First-principles data

formula & case & theory & remark & Sn 3d BE shift referenced to the tin-on-hafnium defect with charge 0 [eV] \\
\hline
m-HfO$_2$ & Sn-for-Hf substitution adjacent to a Sn-for-Hf substitution (SnHf–SnHf), charge -2, atom: Sn with 7 O at 2.16 to 2.63 Å, part of the defect & HSE06 ΔSCF on r²SCAN geometries & such values missed their lab check, which had only other elements & -2.39 \\